- rhombohedral BaTiO3 [R3m]: HSE calculated electronic band gap 4.01 eV; vs measured: BaTiO3 (P4mm): band gap = 3.3 eV (n-type)
- Ge7Si [C2/m]: HSE06@PBE calculated electronic band gap 0.78 eV